Simulation summary

Crystal, Symmetry, Case, Method, Remark, Result
In2NP, P3m1, -, BEEF-vdW, -, computed E_gap (HOMO-LUMO) 0.000 eV
RbScTe2, P63/mmc, "(11-20) surface, 6.4 Å film", GAM, -, ionization potential (IP) 3.89 eV
rhombohedral Cr3GaSe8Ti, "R3m, #160", "neutral native gallium interstitial, supercell of 26 atoms", r²SCAN, "doubtful: the moment doesn't fit the electron count, so bands are partly filled on this k-mesh", computed E_gap (HOMO-LUMO) 0.000 eV
(11-20)-oriented trigonal In3PSb2 surface, "P-3m1, #164", film thickness 6.0 Å, GGA-PBEsol, -, E_surf 0.62 J/m2
(11-20)-oriented hexagonal CuLa2Si2Zn surface, "P-6m2, #187", film thickness 8.3 Å, r2SCAN+SOC, -, computed E_gap 0.00 eV
laitakarite (Bi4Se3), -, "tungsten incorporated on the bismuth sublattice (3-fold site), substitution level 1/16", HSE, -, computed E_gap (HOMO-LUMO) 0.000 eV; net magnetic moment of the simulation cell (spin only) 3 μ_B; maximum local spin moment 2.261 μ_B
(11-20)-oriented rhombohedral BiPSc2 surface, "R3m, #160", film thickness 7.4 Å, r²SCAN, -, vacuum work function 3.95 eV
hexagonal AlPd6Sn2, "P-62m, #189", "zinc incorporated on the tin sublattice, 25% Zn doping", r²SCAN, -, unit-cell parameter a 7.148 Å; lattice parameter c 3.204 Å; average distance from the impurity site to the 9 nearest atoms 2.674 Å; relative change in volume per atom -3.286 %
L12 PdCu3, Pm-3m, "Mg substituting for Pd, 1 in 8", r²SCAN, doubtful, density of states within about 0.4 eV of the Fermi energy 0.285 states/eV per atom
hexagonal C2MgSnTi4, "P-6m2, #187", "lead incorporated on the tin sublattice, substitution level 1/4", GGA-PBEsol, -, density of states within about 0.4 eV of the Fermi energy 0.596 states/eV per atom
monoclinic PtSe8Sn2Ta, "Pm, #6", "free-standing 2D crystal, 1-layer", HISS+SOC, -, density of states within about 0.2 eV of the Fermi energy 0.191 states/eV per atom
LiScSi2O6, C2/c, -, r²SCAN, -, formation energy -3.18 eV atom⁻¹